Computed values

With PBE, we obtain for the point defect As_Si in C40 niobium disilicide (with 5.56% arsenic) a cell length a of 4.821 angstrom, a c of 6.625 angstrom, a mean dopant–neighbour distance over the 14 closest atoms of 2.895 angstrom and a change in average atomic volume of 0.567 %.
Calculations on the point defect Se_Cl in Na₃OCl [No. 221] (1 out of 8) with PBE (remark: doubtful: it includes the strain energy of another functional's geometry) yield a substitution energy E_sub of 2.4 eV.
Calculations on a (001)-oriented slab of ScN (scandium nitride) (~11 Å thick, outermost Sc replaced by Y) with LAK yield a calculated direct band gap of 0.616 eV.
With rev-vdW-DF2, we obtain for ordered InTe₀.₅Se₀.₅ [No. 186] (remark: without LO-TO splitting) a highest phonon wavenumber at q = 0 (without LO–TO splitting) of 204 1/cm.
With r2SCAN, we obtain for Ir2P [Fm-3m] a cell length a of 5.557 angstrom. Experiment gives it a = 5.535 Å (antifluorite).
Calculations on a (010)-oriented surface of Zn₂CdHg₃Te₆ [No. 8] (6.7 Å thick film) with LDA yield an ionization potential (IP) of 5.5 eV.
With PBE, we obtain for a (112̄0)-oriented surface of LiBC (lithium borocarbide) [No. 194] (4.1 Å thick film) an ionization potential (IP) of 3.8 eV.
With PBE, we obtain for a (112̄0)-oriented surface of Bi₄Te₂Se [No. 166] (6.6 Å thick film) (remark: doubtful: it includes the strain energy of another functional's geometry) an E_surf of 0.4 J/m^2.
With PBEsol, we obtain for the neutral point defect Vac_Ge (site 2 of 2) in GeSi₂N₄ [No. 6] (supercell size: 28 atoms) a total magnetic moment per cell of 3.999 μB.
With LDA, we obtain for a (112̄0)-oriented surface of CrZnTe₂ [No. 166] (5.9 Å thick film) (remark: not the ground state) a density of states within about 0.2 eV of the Fermi energy of 0.550 states/eV per atom, a degree of spin polarisation around E_F of 28.81 % and a highest spin magnetic moment among all atomic sites of 3.773 μB.
Calculations on ordered HgSe₀.₅Te₀.₅ [No. 156] with PBEsol yield a cell length a of 4.476 angstrom and a c of 7.338 angstrom.
With LDA, we obtain for a (110)-oriented surface of α-potassium borohydride [No. 216] (9.5 Å thick film) an E_surf of 0.4 J/m^2.